Simulation summary

La₂Cu₂O₅ (Pbam, No. 55), biaxial ε∥ = -0.8%, (100) plane / r2SCAN+SOC / N(E) within ~0.4 eV of EF 0.239 states/eV per atom